[r²SCAN+rVV10] zb-Al₀.₆₇Sc₀.₃₃N supercell with Zn substituted at 6.25% of the cation positions and 2.08% of the N positions emptied to compensate, fully relaxed, single Al₂₉Sc₁₆Zn₃N₄₇ SQS: V per cation = 23.42 Å^3